Calculated properties

With SevenNet-0 (machine-learned potential), we obtain for monoclinic copper scandium aluminum oxide Cu2ScAlO4 [P2/m, monoclinic] (remark: without LO-TO splitting) a highest Γ-point phonon frequency of 683 cm^-1.

With PBE, we obtain for cubic intermetallic NiMo2 [Fm-3m, cubic] a density of states within about 0.2 eV of the Fermi energy of 1.299 states/eV per atom and an average Fermi velocity of 3.495 10⁵ m/s.

Calculations on Ti2TaW3Al10 [P4mm] with PBE yield a density of states within about 0.4 eV of the Fermi energy of 0.500 states/eV per atom.

Calculations on rhombohedral strontium magnesium selenide SrMgSe2 [R-3m, rhombohedral] (+0.75% biaxial strain in the (0001) plane) with PET-OMat-S+D3(BJ) (machine-learned potential) (remark: without LO-TO splitting) yield a highest Γ-point phonon frequency of 256 cm^-1.

Calculations on GeSi2O6 [C222] (+1% uniaxial strain along [100], other dimensions held) with PBEsol yield an average electron effective mass of 0.54 m_0.

Calculations on rhombohedral zirconium tantalum carbide ZrTaC2 [R-3m, rhombohedral] (+2.4% uniaxial strain along [0001]) with rev-vdW-DF2 yield a density of states within about 0.2 eV of the Fermi energy of 0.284 states/eV per atom, an average Fermi velocity of 7.342 10⁵ m/s, a strain-induced change in total energy of 9.260 meV/atom and a uniaxial normal stress (compression negative) of 10.47 GPa.

With rigid-ion Morse (force field), we obtain for monoclinic TiGe3O8 [C2/m, monoclinic] (+2% biaxial strain in the (010) plane, other dimensions held) a strain-induced change in total energy of 13.03 meV/atom and an average of the two in-plane principal stresses (tension taken as positive) of 10.12 GPa.

With PBE, we obtain for rutile VO2 [P42/mnm] (-2.4% biaxial strain in the (001) plane) a calculated band-gap energy of 0.00 eV. When unstrained VO2 (monoclinic, P21/c) is measured, the band gap is 0.7 eV (low-temperature semiconducting phase).